intermetallic WMoPtNi (Pmmm, #47); HSEsol; average DOS within approximately ±0.2 eV of the Fermi level 0.567 states/eV per atom; mean Fermi velocity ⟨vF⟩ 4.197 10⁵ m/s